## reaction Si3H8* + Cl* → SiH3SiH2SiH2* + HCl* on Si-terminated MnP-type RhSi(011) (axes b < a < c) precovered with 7.6 Cl per nm², 1.58 nm² cell
rev-vdW-DF2 results
remark: this method missed its lab check on clean surfaces' barriers; the layer rearranges into a higher form than its reference, and a lower one may exist; it binds differently on the clean surface; the clean surface's value is doubtful
difference in gas-referenced transition-state energy between the covered and clean surfaces (covered − clean): 1.51 eV

## the reaction MoO2Cl2* → MoO2Cl* + Cl* on Si-terminated Mo3Si(110) precovered with 5.9 I per nm², 1.35 nm² cell
RPBE//rev-vdW-DF2 results
remark: the barrier may be far too high, as the path may not begin at the reactant's lowest pose; the layer rearranges into a higher form than its reference, and a lower one may exist; it binds differently on the clean surface
difference in gas-referenced transition-state energy between the covered and clean surfaces (covered − clean): 3.85 eV

## the reaction Ti(CH3CH(CH3)O)4* → Ti(CH3CH(CH3)O)3* + CH3CH(CH3)O* on Si-terminated C54-TiSi2(111) precovered with 7.7 Cl per nm², 1.82 nm² cell
rev-vdW-DF2 results
remark: this method missed its lab check on clean surfaces' barriers; the surface itself rearranges; the layer rearranges into a higher form than its reference, and a lower one may exist; may include a further rebuilding of the surface; it binds differently on the clean surface
difference in gas-referenced transition-state energy between the covered and clean surfaces (covered − clean): 0.58 eV

## the reaction Ru(dmpd)2* + O* → Ru(CH3C(CH)CHC(CH2)CH3)(dmpd)* + OH* on Ru(0001) precovered with 7.5 O per nm², 1.59 nm² cell, dmpd: 2,4-dimethylpentadienyl
r²SCAN+rVV10//rev-vdW-DF2 results
remark: the same calculation in rev-vdW-DF2 missed its lab check on clean surfaces' barriers; the clean surface's cell may differ in width
difference in gas-referenced transition-state energy between the covered and clean surfaces (covered − clean): 0.63 eV

## Rh(Me-amd)(CO)<sub>2</sub>* -> Rh(CH<sub>3</sub>NC(CH<sub>3</sub>)NCH<sub>2</sub>)(CO)<sub>2</sub>* + H* on Rh(111) with 7.6×10¹⁴ CO cm⁻² preadsorbed, 1.57 nm² cell, Me-amd: N,N'-dimethylacetamidinate
RPBE//rev-vdW-DF2 results
remark: the top lies below the separated reactants or products
difference in gas-referenced transition-state energy between the covered and clean surfaces (covered − clean): 1.80 eV

## reaction MoH2Cp2* → MoHCp2* + H* on Mo(110) precovered with 4.6 H per nm², 1.75 nm² cell
RPBE//rev-vdW-DF2 results
difference in gas-referenced transition-state energy between the covered and clean surfaces (covered − clean): 0.16 eV

## the reaction Co(acac)3* → Co(CH3C(O)CHC(CH2)O)(acac)2* + H* on Si-terminated CoSi2(111) precovered with 2.0 N(CH3)2 per nm², 1.49 nm² cell, acac: acetylacetonate
r²SCAN+rVV10//rev-vdW-DF2 results
remark: the same calculation in rev-vdW-DF2 missed its lab check on clean surfaces' barriers; it binds differently on the clean surface
difference in gas-referenced transition-state energy between the covered and clean surfaces (covered − clean): 0.71 eV

## SiH<sub>3</sub>Cl* → SiH<sub>2</sub>Cl* + H* on Ni-precovered, Si-terminated NiSi<sub>2</sub>(111) (15.6 Ni/nm²), 1.15 nm² cell
rev-vdW-DF2 results
remark: this method missed its lab check on clean surfaces' barriers; it binds differently on the clean surface
difference in gas-referenced transition-state energy between the covered and clean surfaces (covered − clean): -1.89 eV

## reaction Ir(EtCp)(chd)* + H* → Ir(chd)* + EtCpH* on Ir(211) precovered with 5.5 H per nm², 1.82 nm² cell, EtCpH: 1-ethylcyclopentadiene, chd: 1,3-cyclohexadiene
RPBE//rev-vdW-DF2 results
remark: the clean surface's cell may differ in width; the clean surface's value is doubtful
difference in gas-referenced transition-state energy between the covered and clean surfaces (covered − clean): 0.93 eV

## reaction Al(CH3)3* → Al(CH3)2* + CH3* on Al-terminated θ-CuAl2(001) precovered with 3.8 (Cp) per nm², 1.83 nm² cell
optB88-vdW//rev-vdW-DF2 results
remark: the same calculation in rev-vdW-DF2 missed its lab check on clean surfaces' barriers; the barrier may be far too high, as the path may not begin at the reactant's lowest pose; the surface itself rearranges; the layer rearranges into a higher form than its reference, and a lower one may exist; the search may have missed a lower arrangement of the layer; it binds differently on the clean surface; the clean surface's cell may differ in width
difference in gas-referenced transition-state energy between the covered and clean surfaces (covered − clean): 1.48 eV

## the reaction SiH3Cl* → SiH2Cl* + H* on Co/Si-terminated CoSi(100) precovered with 1.3 iPr-amd per nm², 1.56 nm² cell, iPr-amd: N,N'-diisopropylacetamidinate
optB88-vdW//rev-vdW-DF2 results
remark: the same calculation in rev-vdW-DF2 missed its lab check on clean surfaces' barriers; the clean surface's value is doubtful; the clean surface's cell may differ in width
difference in gas-referenced transition-state energy between the covered and clean surfaces (covered − clean): -0.21 eV

## reaction Ni(CH2CHCH2)(Cp)* + H* → Ni(CH2CHCH2)* + CpH* on Ni/Si-terminated NiSi(111) precovered with 2.6 H per nm², 1.16 nm² cell
r²SCAN+rVV10//rev-vdW-DF2 results
remark: the same calculation in rev-vdW-DF2 missed its lab check on clean surfaces' barriers; the layer rearranges into a higher form than its reference, and a lower one may exist; the clean surface's value is doubtful; the clean surface was searched harder than the layer; DFT didn't follow the whole path; it binds differently on the clean surface
difference in gas-referenced transition-state energy between the covered and clean surfaces (covered − clean): 0.41 eV

## reaction TiCpCl3* → Ti(cyclo[CCHCHCHCH])Cl3* + H* on Al-terminated Al3Ti(110) precovered with 7.1 CH3 per nm², 1.4 nm² cell
optB88-vdW//rev-vdW-DF2 results
remark: the same calculation in rev-vdW-DF2 missed its lab check on clean surfaces' barriers; the layer has a lower arrangement that the search missed; the search may have missed a lower arrangement of the layer; the layer is metastable; it binds differently on the clean surface
difference in gas-referenced transition-state energy between the covered and clean surfaces (covered − clean): 1.61 eV

## RuH<sub>2</sub>(PF<sub>3</sub>)<sub>4</sub>* → RuH<sub>2</sub>(PF<sub>3</sub>)<sub>3</sub>* + PF<sub>3</sub>* on Al-terminated RuAl(100) with 4.3 C<sub>2</sub>H<sub>5</sub> nm⁻² preadsorbed, 1.61 nm² cell
optB88-vdW//rev-vdW-DF2 results
remark: the same calculation in rev-vdW-DF2 missed its lab check on clean surfaces' barriers; the barrier may be too high, as the path starts above the reactants' lowest state; the clean surface's value is doubtful
difference in gas-referenced transition-state energy between the covered and clean surfaces (covered − clean): 1.68 eV

## reaction Sc(Me-amd)Cp2* → ScCp2* + Me-amd* on Al/Sc-terminated Al3Sc(111) precovered with 6.9 H per nm², 2.03 nm² cell, Me-amd: N,N'-dimethylacetamidinate
r²SCAN+rVV10//rev-vdW-DF2 results
remark: the same calculation in rev-vdW-DF2 missed its lab check on clean surfaces' barriers; the search may have missed a lower arrangement of the layer; only an estimate, as no saddle converged; the clean surface's value is doubtful; further bonds break past the saddle; it binds differently on the clean surface
difference in gas-referenced transition-state energy between the covered and clean surfaces (covered − clean): 1.29 eV

## the reaction SiH4* → SiH3* + H* on Si-terminated tetragonal MoSi2(112) precovered with 6.5 I per nm², 1.24 nm² cell
RPBE//rev-vdW-DF2 results
remark: the layer has a lower arrangement that the search missed; the surface itself rearranges; it binds differently on the clean surface
difference in gas-referenced transition-state energy between the covered and clean surfaces (covered − clean): 1.27 eV

## AlH(CH<sub>3</sub>)<sub>2</sub>* → Al(CH<sub>3</sub>)<sub>2</sub>* + H*, Al/Ni-terminated NiAl(110), 3.0 Me-amd nm⁻² precoverage, 1.64 nm² cell, Me-amd: N,N'-dimethylacetamidinate
RPBE//rev-vdW-DF2 results
remark: the clean surface's cell may differ in width; the top lies below the separated reactants or products
difference in gas-referenced transition-state energy between the covered and clean surfaces (covered − clean): 2.47 eV

## elementary step RhCl(CO)<sub>2</sub>* → RhCl(CO)* + CO* on the Al/Rh termination of RhAl(110) in the presence of 15.8 preadsorbed Rh atoms/nm², 1.01 nm² cell
RPBE//rev-vdW-DF2 results
remark: the surface itself rearranges; the clean surface's value is doubtful
difference in gas-referenced transition-state energy between the covered and clean surfaces (covered − clean): -0.60 eV

## SiH<sub>2</sub>Cl<sub>2</sub>* → SiHCl<sub>2</sub>* + H* on Ta-precovered, Si-terminated TaSi<sub>2</sub>(10-12) (17.7 Ta/nm²), 1.53 nm² cell
r²SCAN+rVV10//rev-vdW-DF2 results
remark: the same calculation in rev-vdW-DF2 missed its lab check on clean surfaces' barriers; the layer has a lower arrangement that the search missed; the barrier may be far too high, as the path may not begin at the reactant's lowest pose; the saddle is mainly another motion than the bond's breaking; the clean surface's value is doubtful; further bonds break past the saddle; it binds differently on the clean surface
difference in gas-referenced transition-state energy between the covered and clean surfaces (covered − clean): -0.27 eV

## reaction H2* + Cl* → HCl* + H* on Si-terminated tetragonal WSi2(112) precovered with 8.0 Cl per nm², 1.24 nm² cell
rev-vdW-DF2 results
remark: this method missed its lab check on clean surfaces' barriers; the layer has a lower arrangement that the search missed; the barrier may be too high, as the path starts above the reactants' lowest state; the surface itself rearranges; may include a further rebuilding of the surface; DFT didn't follow the whole path
difference in gas-referenced transition-state energy between the covered and clean surfaces (covered − clean): 1.09 eV